DFT results

formula, case, method, remark, result
gaseous ZnCl2(SMe2), -, PBE0-D3(BJ), -, dipole moment 6.18 D; HOMO energy -7.82 eV; calculated HOMO-LUMO gap 6.96 eV; zero-point energy 209.2 kJ/mol; standard entropy at 298 K 431 J/(mol K); harmonic wavenumber of the strongest infrared band 441 cm-1
bare Ru(0001), "reaction HfCl4 → HfCl3* + Cl* at a full inhibitor layer of trichloro(propyl)silane (bound by Si(nPr)Cl3 → SiC3H7Cl* + 2 Cl*; 1.3 per nm²), less one molecule per cell,, 1.57 nm² cell, gas at 10 Pa", transition-state theory on r2SCAN+rVV10, "not checked against measurements; an unconfirmed saddle; the inhibitors move aside, over an unknown barrier; the product can fall back, so it assumes a further step that takes 1 s; with estimated vibrations", "log10 of the net rate per site in s⁻¹, ignoring competing reactions (150 °C) -0.3; log10 of the net rate per site in s⁻¹, ignoring competing reactions (250 °C) -0.2; log10 of the net rate per site in s⁻¹, ignoring competing reactions (350 °C) 0.0"